At the r2SCAN+rVV10 level, the removal of one surface atom as SiCl(g) on Si0.5Ge0.5(100) p(2×2) buckled-dimer surface with 4.9 Cl atoms nm⁻² adsorbed on the initially clean surface (1.23 nm² cell) (remark: not checked against measurements; an upper bound; one random arrangement of the alloy) shows a ΔE_removal at the most favorable site found, with any ligands drawn from the surface of 4.95 eV.